DFT results

Sr3GeN3 (R-3), substitutional Sn impurity at the Ge site, site fraction 1/6 / r2SCAN / lattice constant a: 9.719 Å / lattice constant c: 9.885 Å / mean distance from the doped site to its 3 nearest neighbours: 2.112 Å / change in volume per atom: 1.750 %